At the r2SCAN level, V_{Al}⁰ (site 2 of 3) in In2GaAl3P6 (P3m1) (36-atom cell) shows a mean outward shift of the defect site's first shell of neighbours of -0.007 Å and a largest shift of a host atom of 0.347 Å.

At the PBEsol+SOC level, the rhombohedral EuOF(0001) surface (6.4 Å film) shows a density of states within about 0.2 eV of the Fermi level of 1.893 states/eV per atom, a largest spin moment on one atom of 6.009 μB and a largest orbital moment on one atom, in size of 1.263 μB.

According to LDA, Al3InPAsSb2 (Amm2) (remark: doubtful: it includes the strain energy of another functional's geometry) has an energy of mixing from Al4PAsSb2 and In4PAsSb2 in the Amm2 structure of 13.98 meV/atom.

At the HSE06 level, a (010) film of Nb3WMo2 (about 8 Å thick ({100} on the underlying tetragonal axes)) shows a work function of 3.76 eV.